Calculated properties

Task: estimate the r2SCAN result for monoclinic BaTe4U (space group C2/m, no. 12).
Answer: average DOS within approximately ±0.4 eV of the Fermi level 0.439 states/eV per atom, spin polarization around the Fermi energy 78.34 % and highest spin moment of any atom 2.351 Bohr magnetons

Q: What does r2SCAN give for neutral bismuth on the gold site (BiAu) (site 2 of 4) in monoclinic Au8BiCu4 (space group C2/m, no. 12) (26-atom host supercell)?
A: The average DOS within approximately ±0.4 eV of the Fermi level is 0.341 states/eV per atom.